DFT results

| Crystal | Space group | Theory | Electron band mass [m₀] |
|---|---|---|---|
| PtK2F4Cl2 | I4/mmm, #139 | r2SCAN-L | 0.73 |
| SrS3 | Pc | r2SCAN+D3(BJ)-ATM | 0.89 |
| ordered Mg0.25Cd0.75S0.5Se0.5 | R3m, #160 | HSEsol | 0.22 |
| Ba2Sr2AsBiO | Imm2 | r²SCAN | 0.25 |
| Sr2PbO4 | Cmce | r²SCAN | 0.55 |
| InGa2AlSb4 | I-42m | r2SCAN+SOC | 0.03 |
| SnTi2O6 | P-31m, #162 | revTPSS | 0.78 |
| Y4AsN3 | Pm-3m | HSE12 | 0.14 |
| Sn2NaAgI6 | R3, #146 | WC | 0.52 |
| GaB2P3 | P3m1 | HSE | 0.32 |
| Ga2Te2Se | I4_1md, #109 | GGA-PBEsol | 0.38 |
| ordered Mg0.5Cd0.5S0.75Se0.25 | Cm, #8 | GGA-PBEsol | 0.18 |
| Y2AgAuS4 | Pm | HSE | 0.34 |
| CdMg2TeSe2 | P2_1, #4 | mTASK | 0.31 |
| ZnIn3AsS4 | P1 | PBEsol+D3 | 0.13 |
| HfCaN2 | I-42d, #122 | mTASK | 1.31 |
| La2ScInO6 | R-3 | MS-PBEl | 3.31 |
| BeRbCl3 | Cmc2_1, #36 | r2SCAN+D3(BJ) | 0.45 |
| NaCd2InBr6 | R3 | GGA-PBEsol | 0.68 |
| Rb2CsAt3 | P-3m1, #164 | LDA | 0.25 |
| ordered Cs0.5K0.5BiO2 | C2, #5 | r2SCAN+D3(BJ) | 0.80 |
| ordered RbAuSe0.5S1.5 | Amm2, #38 | r²SCAN | 0.66 |
| Fr2MoAgBr6 | Fm-3m | GGA-PBEsol | 0.35 |
| SrSnS2 | R-3m | r²SCAN | 0.29 |